First-principles data

We ran DFT (r2SCAN) on the PdSi–Si(111) interface, with interfacial Ir and found that its interface energy is 0.32 J/m².

We ran DFT (r2SCAN) on VIr3 on CdZnTe2(110) and found that its interface energy is 1.44 J/m².

When the TiGe2–In2AsP(110) interface is calculated with DFT (r2SCAN), the interface energy is 0.98 J/m².

When the Er2Pt–InGaAs2(001) interface is calculated with DFT (r2SCAN), the interface energy is -1.89 J/m².